DFT results

At the r2SCAN level, a freestanding [100]-oriented nanowire, 0.48 nm in diameter, of OsAl intermetallic in Pm-3m (wire stoichiometry Al2Os2, 4 atoms in the 1D unit cell, temperature 300 K, axial current flow) (remark: not checked against measurements; a lower magnetic state may have been missed) shows a ballistic conductance of 4.00 G₀, a G_ballistic/A of 1.73 ×10¹⁵ S/m², an area-normalized ballistic conductance relative to bulk of 1.37 and a conductivity normalised by its bulk value at the same constant τ of 1.15.
At the RPBE on rescaled r2SCAN geometries level, a freestanding [10-10]-oriented nanowire, 0.65 nm in diameter, of Pt2Al3 intermetallic in P-3m1 (wire stoichiometry Al9Pt6, 15 atoms in the 1D unit cell, temperature 300 K, axial current flow) (remark: not checked against measurements; partly reconstructed from the ideal cut; very sensitive to the Fermi level) shows a ballistic conductance of 3.56 G₀, a G_ballistic/A of 0.820 ×10¹⁵ S/m², an area-normalized ballistic conductance relative to bulk of 1.72 and a conductivity normalised by its bulk value at the same constant τ of 0.904.